DFT results

r²SCAN predicts that a Nb$_{V}$ center in tetragonal Ir$_6$RhV (#123) (1 out of 4) has a substitutional energy of -0.22 eV.

r²SCAN predicts that Se substituting for As in a sheet of AsP3 (1 in 12) has a substitutional energy of 0.86 eV.